Simulation summary

| compound | space group | theory | result |
|---|---|---|---|
| Cs2PdH4 | I4/mmm | HSE06 | elastic tensor component C44 4.78 GPa; ν_VRH 0.312; longitudinal sound speed in the polycrystalline material 2.276 km s⁻¹; S-wave velocity of the polycrystalline material 1.190 km s⁻¹; θD^el 135.1 K |
| Y5Ru4Ga | P4/mmm | PBEsol | elastic tensor component C44 42.25 GPa; ν_VRH 0.308; longitudinal sound speed in the polycrystalline material 4.710 km s⁻¹; S-wave velocity of the polycrystalline material 2.481 km s⁻¹; θD^el 306.6 K |
| ordered YPt2In0.5Ga0.5 | P-3m1, #164 | SevenNet-l3i5 (machine-learned potential) | elastic tensor component C44 38.79 GPa; ν_VRH 0.387 |
| MgZnGa | P-6m2, #187 | PET-OMat-S (machine-learned potential) | elastic tensor component C44 13.51 GPa; ν_VRH 0.365; longitudinal sound speed in the polycrystalline material 4.067 km s⁻¹; S-wave velocity of the polycrystalline material 1.874 km s⁻¹; θD^el 239.3 K |
| HfZr4N5 | I4/mmm | PET-OMat-S (machine-learned potential) | elastic tensor component C44 100.7 GPa; ν_VRH 0.272 |
| TaIr4Al5 | P4/mmm, #123 | PET-OMat-S (machine-learned potential) | elastic tensor component C44 124.1 GPa; ν_VRH 0.281; longitudinal sound speed in the polycrystalline material 5.272 km s⁻¹; S-wave velocity of the polycrystalline material 2.912 km s⁻¹; θD^el 397.8 K |
| BaIrNiAs2 | I-4m2 | MACE-MPA-0 (machine-learned potential) | elastic tensor component C44 29.82 GPa; ν_VRH 0.337; longitudinal sound speed in the polycrystalline material 3.377 km s⁻¹; S-wave velocity of the polycrystalline material 1.675 km s⁻¹; θD^el 201.3 K |
| Hf3Ti4N7 | I4mm, #107 | PET-OMat-S (machine-learned potential) | elastic tensor component C44 118.7 GPa; ν_VRH 0.256 |